Formula & Space group & Case & Functional & Remark & Result \\
\hline
Mn3PtN & R-3m & at 16 GPa & LDA & - & electronic density of states near the Fermi level (within about 0.4 eV) 1.212 states/eV per atom; maximum local spin moment 0.001 μ_B \\
SnSiO4 & Cc & - & r2SCAN & - & electron band mass 0.74 m₀ \\
NiPdSi2 & P21/m & - & SevenNet-l3i5 (machine-learned potential) & - & V/N 13.7 A^3/atom \\
tantalum(V) oxide & Pmmn & -2.25% axial strain along [010] at fixed cross-section & PBE & - & electron band mass 0.49 m₀ \\
NbV3S4Se4 & P3m1 & in the unit cell of NbMo3S4Se4 & PBE+D3(BJ) & - & net spin moment 0.22 μ_B/atom \\
hexagonal boron nitride & - & - & PBEsol & doubtful & harmonic average of the effective mass of holes over crystal directions 0.920 m₀ \\
Ta4Pt3Ni9 & P-6m2 & - & PBE & - & enthalpy of formation -0.36 eV per atom \\
ReFe3N & Pm-3m & - & WC & - & net spin moment 0.95 μ_B/atom \\